DFT results

We ran LDA on orthorhombic AlIn4P3Sb2 [Imm2] (remark: doubtful: it includes the strain energy of another functional's geometry) and found that its enthalpy of formation is -0.2 eV per atom.
When orthorhombic Ga3FeMg2 [Cmcm] is calculated with r2SCAN, the enthalpy of formation is -0.2 eV per atom.
When tetragonal Ni4YbAs2 [P42/mnm] is calculated with r2SCAN+rVV10 (remark: doubtful: it includes the strain energy of another functional's geometry), the enthalpy of formation is -0.6 eV per atom.
We ran GAM on ZrGe [Cmcm] (remark: doubtful: it includes the strain energy of another functional's geometry) and found that its enthalpy of formation is -0.7 eV per atom.
When triclinic AgLiK2Rb2As2 [P-1] is calculated with r2SCAN, the enthalpy of formation is -0.5 eV per atom.
When a nanosheet of monoclinic GaInS2 [Cm] (1 ML) is calculated with PET-OMat-S+D3(BJ) (machine-learned potential), the enthalpy of formation is -0.5 eV per atom.
When monoclinic HgMgO2 [C2/c] is calculated with HSE06, the enthalpy of formation is -1.5 eV per atom.
When monoclinic SnIn2Au6 [C2/m] is calculated with PET-OMat-S (machine-learned potential), the enthalpy of formation is -0.1 eV per atom.